Computed values

When SnMoO4 [P2_13] is calculated with r2SCAN, the lowest ω_opt(Γ) (< 0 if imaginary) is 52.46 cm^-1.
We ran MACE-MPA-0 (machine-learned potential) on ordered Ba0.25Ca0.75Se [P6_3/mmc] and found that its lowest ω_opt(Γ) (< 0 if imaginary) is 30.00 cm^-1.